First-principles data

Q: What does RPBE//rev-vdW-DF2 give for the reaction 2 NiCp2(g) + 3/2 SiH3Cl(g) → Ni2Si(s) + 4 CpH(g) + 1/2 SiHCl3(g) (remark: this method missed its lab check, putting depositions too far uphill)?
A: The electronic reaction energy is -3.50 eV, the reaction free energy with each gas at 1 bar (200 °C) is -3.95 eV, the reaction free energy with each gas at 1 bar (300 °C) is -4.09 eV and the reaction free energy with each gas at 1 bar (400 °C) is -4.21 eV.

Task: estimate the rev-vdW-DF2 result for the reaction Ni(CH2CHCH2)2(g) + 6 SiH2Cl2(g) → NiSi2(s) + 4 SiHCl3(g) + 2 CH3CHCH2(g) + 3 H2(g) (remark: this method missed its lab check, putting depositions too far uphill).
Answer: electronic reaction energy -3.22 eV, reaction free energy with each gas at 1 bar (200 °C) -4.11 eV, reaction free energy with each gas at 1 bar (300 °C) -4.31 eV and reaction free energy with each gas at 1 bar (400 °C) -4.50 eV

Q: What does RPBE//rev-vdW-DF2 give for the reaction Rh(hfac)(CO)2(g) + 1/2 H2(g) + 2 O2(g) → Rh(s) + CF3CHO(g) + CF2O(g) + 2 CO2(g) + 2 CO(g) + HF(g) (hfac: hexafluoroacetylacetonate) (remark: this method missed its lab check, putting depositions too far uphill)?
A: The electronic reaction energy is -7.19 eV, the reaction free energy with each gas at 1 bar (200 °C) is -9.96 eV, the reaction free energy with each gas at 1 bar (300 °C) is -10.51 eV and the reaction free energy with each gas at 1 bar (400 °C) is -11.06 eV.

Q: What does RPBE//rev-vdW-DF2 give for the reaction Ru(CH2CHCHCH2)(PhEt)(g) + 24 H2O(g) → Ru(s) + 12 CO2(g) + 32 H2(g) (PhEt: ethylbenzene) (remark: this method missed its lab check, putting depositions too far uphill)?
A: The electronic reaction energy is 9.61 eV, the reaction free energy with each gas at 1 bar (200 °C) is -5.69 eV, the reaction free energy with each gas at 1 bar (300 °C) is -7.70 eV and the reaction free energy with each gas at 1 bar (400 °C) is -9.80 eV.

Q: What does rev-vdW-DF2 give for the reaction Mo(CH2CHCH2)Cp(CO)2(g) + 4 HCHO(g) → Mo(s) + 4 C2H2(g) + 6 CO(g) + 5 H2(g) (remark: this method missed its lab check, putting depositions too far uphill)?
A: The electronic reaction energy is 12.68 eV, the reaction free energy with each gas at 1 bar (200 °C) is 4.48 eV, the reaction free energy with each gas at 1 bar (300 °C) is 3.05 eV and the reaction free energy with each gas at 1 bar (400 °C) is 1.61 eV.

Q: What does rev-vdW-DF2 give for the reaction 11 Al3Ti(s) + Ti(C6H6)2(g) → 12 TiC(s) + 33 Al(s) + 6 H2(g) (remark: this method missed its lab check, putting depositions too far uphill)?
A: The electronic reaction energy is -5.43 eV, the reaction free energy with each gas at 1 bar (200 °C) is -10.29 eV, the reaction free energy with each gas at 1 bar (300 °C) is -10.97 eV and the reaction free energy with each gas at 1 bar (400 °C) is -11.66 eV.

Q: What does optB88-vdW//rev-vdW-DF2 give for the reaction 49/6 NiAl(s) + Ni(tmeda)Cl2(g) → 11/6 Ni5Al3(s) + 2/3 AlCl3(s) + 2 AlN(s) + 2 C(s) + 4 CH4(g) (tmeda: tetramethylethylenediamine) (remark: this method missed its lab check, putting depositions too far uphill)?
A: The electronic reaction energy is -8.83 eV, the reaction free energy with each gas at 1 bar (200 °C) is -10.91 eV, the reaction free energy with each gas at 1 bar (300 °C) is -11.26 eV and the reaction free energy with each gas at 1 bar (400 °C) is -11.60 eV.

Q: What does r²SCAN+rVV10//rev-vdW-DF2 give for the reaction 15/4 Mo3Si(s) + Si3H8(g) → 9/4 Mo5Si3(s) + 4 H2(g) (remark: not checked against measurements)?
A: The electronic reaction energy is -3.02 eV, the reaction free energy with each gas at 1 bar (200 °C) is -4.50 eV, the reaction free energy with each gas at 1 bar (300 °C) is -4.78 eV and the reaction free energy with each gas at 1 bar (400 °C) is -5.05 eV.

Task: estimate the RPBE//rev-vdW-DF2 result for the reaction ScCp2Cl(g) + 11/2 [AlH(CH3)2]2(g) → Al3Sc(s) + 2 AlCp(g) + 5 Al(CH3)3(g) + AlCl(g) + 2 H2(g) + 7 CH4(g) (remark: this method missed its lab check, putting depositions too far uphill).
Answer: electronic reaction energy 1.91 eV, reaction free energy with each gas at 1 bar (200 °C) -4.42 eV, reaction free energy with each gas at 1 bar (300 °C) -5.73 eV and reaction free energy with each gas at 1 bar (400 °C) -7.02 eV

Task: estimate the RPBE//rev-vdW-DF2 result for the reaction Pt(CH2CHCH2)2(g) + SiH3CH3(g) → PtSi(s) + CH3CHCH2(g) + C2H4(g) + C2H2(g) + 2 H2(g) (remark: this method missed its lab check, putting depositions too far uphill).
Answer: electronic reaction energy 0.60 eV, reaction free energy with each gas at 1 bar (200 °C) -1.64 eV, reaction free energy with each gas at 1 bar (300 °C) -2.06 eV and reaction free energy with each gas at 1 bar (400 °C) -2.47 eV

Q: What does optB88-vdW//rev-vdW-DF2 give for the reaction Co(tmeda)Cl2(g) + 3/2 Si2H6(g) → CoSi2(s) + tmeda(g) + SiCl2(g) + 9/2 H2(g) (tmeda: tetramethylethylenediamine) (remark: this method missed its lab check, putting depositions too far uphill)?
A: The electronic reaction energy is -1.03 eV, the reaction free energy with each gas at 1 bar (200 °C) is -3.44 eV, the reaction free energy with each gas at 1 bar (300 °C) is -3.87 eV and the reaction free energy with each gas at 1 bar (400 °C) is -4.31 eV.

Task: estimate the optB88-vdW//rev-vdW-DF2 result for the reaction CoH(PF3)4(g) + 3 SiH2Cl2(g) → CoSi(s) + 2 SiHCl3(g) + 4 PF3(g) + 5/2 H2(g) (remark: this method missed its lab check, putting depositions too far uphill).
Answer: electronic reaction energy 0.83 eV, reaction free energy with each gas at 1 bar (200 °C) -2.48 eV, reaction free energy with each gas at 1 bar (300 °C) -3.09 eV and reaction free energy with each gas at 1 bar (400 °C) -3.70 eV

Task: estimate the r²SCAN+rVV10//rev-vdW-DF2 result for the reaction Ru(CO)4(g) + 2 [Al(CH3)2Cl]2(g) → RuAl2(s) + 2 Al(CH3)Cl2(g) + 4 CO(g) + 6 CH3(g) (remark: this method missed its lab check, putting depositions too far uphill).
Answer: electronic reaction energy 12.73 eV, reaction free energy with each gas at 1 bar (200 °C) 5.80 eV, reaction free energy with each gas at 1 bar (300 °C) 4.53 eV and reaction free energy with each gas at 1 bar (400 °C) 3.28 eV

Task: estimate the RPBE//rev-vdW-DF2 result for the reaction 3 RhCp(CO)2(g) + 4 SiH3CH3(g) → Rh3Si4(s) + 19/5 CpH(g) + 6 CO(g) + 81/10 H2(g) (remark: this method missed its lab check, putting depositions too far uphill).
Answer: electronic reaction energy 3.13 eV, reaction free energy with each gas at 1 bar (200 °C) -3.94 eV, reaction free energy with each gas at 1 bar (300 °C) -5.21 eV and reaction free energy with each gas at 1 bar (400 °C) -6.48 eV

Task: estimate the optB88-vdW//rev-vdW-DF2 result for the reaction AlH3(N(CH3)3)(g) + 1/2 [RhCl3]2(g) → RhAl(s) + N(CH3)3(g) + 3 HCl(g) (remark: this method missed its lab check, putting depositions too far uphill).
Answer: electronic reaction energy -3.42 eV, reaction free energy with each gas at 1 bar (200 °C) -4.90 eV, reaction free energy with each gas at 1 bar (300 °C) -5.19 eV and reaction free energy with each gas at 1 bar (400 °C) -5.48 eV

Task: estimate the optB88-vdW//rev-vdW-DF2 result for the reaction Ir(C2H4)2(acac)(g) + 1/2 chd(g) → Ir(s) + Hacac(g) + 1/2 C6H6(g) + 2 C2H4(g) (Hacac: acetylacetone (enol), acac: acetylacetonate, chd: 1,3-cyclohexadiene) (remark: this method missed its lab check, putting depositions too far uphill).
Answer: electronic reaction energy -0.50 eV, reaction free energy with each gas at 1 bar (200 °C) -2.17 eV, reaction free energy with each gas at 1 bar (300 °C) -2.48 eV and reaction free energy with each gas at 1 bar (400 °C) -2.79 eV

Task: estimate the r²SCAN+rVV10//rev-vdW-DF2 result for the formation of solid IrAl from IrCl(CO)3(g) and 2 Al(CH3)3(g) with release of Al(CH3)2Cl(g), 3 CO(g) and 4 CH3(g) (remark: this method missed its lab check, putting depositions too far uphill).
Answer: electronic reaction energy 5.23 eV, reaction free energy with each gas at 1 bar (200 °C) 1.58 eV, reaction free energy with each gas at 1 bar (300 °C) 0.92 eV and reaction free energy with each gas at 1 bar (400 °C) 0.27 eV

Task: estimate the optB88-vdW//rev-vdW-DF2 result for the reaction 16/3 CuAl2(s) + [CuCl]4(g) → 4/3 AlCl3(s) + 28/3 CuAl(s) (remark: this method missed its lab check, putting depositions too far uphill).
Answer: electronic reaction energy -8.05 eV, reaction free energy with each gas at 1 bar (200 °C) -6.57 eV, reaction free energy with each gas at 1 bar (300 °C) -6.28 eV and reaction free energy with each gas at 1 bar (400 °C) -5.98 eV

Task: estimate the r²SCAN+rVV10//rev-vdW-DF2 result for the reaction 22 Mo(s) + MoO2(acac)2(g) → 10 Mo2C(s) + 3 MoO2(s) + 7 H2(g) (acac: acetylacetonate) (remark: this method missed its lab check, putting depositions too far uphill).
Answer: electronic reaction energy -9.15 eV, reaction free energy with each gas at 1 bar (200 °C) -13.51 eV, reaction free energy with each gas at 1 bar (300 °C) -14.02 eV and reaction free energy with each gas at 1 bar (400 °C) -14.58 eV

Q: What does RPBE//rev-vdW-DF2 give for the reaction 2 Rh(acac)3(g) + 9 Al(N(CH3)2)3(g) + 15/2 H2(g) → Rh2Al9(s) + 6 CH3CHCH2(g) + 27 CH3NCH2(g) + 6 C2H4(g) + 12 H2O(g) (acac: acetylacetonate) (remark: this method missed its lab check, putting depositions too far uphill)?
A: The electronic reaction energy is 19.58 eV, the reaction free energy with each gas at 1 bar (200 °C) is -9.31 eV, the reaction free energy with each gas at 1 bar (300 °C) is -14.90 eV and the reaction free energy with each gas at 1 bar (400 °C) is -20.43 eV.

Task: estimate the RPBE//rev-vdW-DF2 result for the reaction 4 Al(C2H5)3(g) + TiCl4(g) → Ti(s) + 4 Al(C2H5)2Cl(g) + 4 C2H4(g) + 2 H2(g) (remark: this method missed its lab check, putting depositions too far uphill).
Answer: electronic reaction energy 3.09 eV, reaction free energy with each gas at 1 bar (200 °C) -0.73 eV, reaction free energy with each gas at 1 bar (300 °C) -1.41 eV and reaction free energy with each gas at 1 bar (400 °C) -2.09 eV

Task: estimate the rev-vdW-DF2 result for the reaction 3 Mo(N(CH3)2)4(g) + 1/2 Si2Cl6(g) → Mo3Si(s) + 12 CH3NCH2(g) + 9/2 H2(g) + 3 HCl(g) (remark: this method missed its lab check, putting depositions too far uphill).
Answer: electronic reaction energy 10.61 eV, reaction free energy with each gas at 1 bar (200 °C) -2.65 eV, reaction free energy with each gas at 1 bar (300 °C) -4.98 eV and reaction free energy with each gas at 1 bar (400 °C) -7.33 eV

Q: What does RPBE//rev-vdW-DF2 give for the reaction Ti(CH3CH(CH3)O)4(g) + 3/2 [Al(N(CH3)2)3]2(g) → Al3Ti(s) + 4 CH3C(CH3)O(g) + 9 CH3NCH2(g) + 13/2 H2(g) (remark: this method missed its lab check, putting depositions too far uphill)?
A: The electronic reaction energy is 16.17 eV, the reaction free energy with each gas at 1 bar (200 °C) is 1.09 eV, the reaction free energy with each gas at 1 bar (300 °C) is -1.55 eV and the reaction free energy with each gas at 1 bar (400 °C) is -4.20 eV.

Task: estimate the RPBE//rev-vdW-DF2 result for the reaction TiBr4(g) + 7/2 [AlH(CH3)2]2(g) → TiAl2(s) + 4 Al(CH3)2Br(g) + AlH2(CH3)(g) + 5 CH4(g) (remark: this method missed its lab check, putting depositions too far uphill).
Answer: electronic reaction energy -1.93 eV, reaction free energy with each gas at 1 bar (200 °C) -5.27 eV, reaction free energy with each gas at 1 bar (300 °C) -5.99 eV and reaction free energy with each gas at 1 bar (400 °C) -6.69 eV